DFT results

Crystal, Case, Functional, Remark, Smallest-magnitude principal value of the ²⁹Si hyperfine tensor [MHz], ²⁹Si A-tensor principal component of second-largest magnitude [MHz], ²⁹Si principal hyperfine coupling constant of largest magnitude [MHz]
3C-SiC, "Au at the Si position, 3C polytype, charge +2, spin 1/2, about C3v symmetry, nucleus: Si with 4 C at 1.87 to 1.88 Å, 5.03 Å from the atom with the most spin, mean of 3 alike", HSE06, the isotropic part lacks core polarization, -1.19, -1.57, -5.26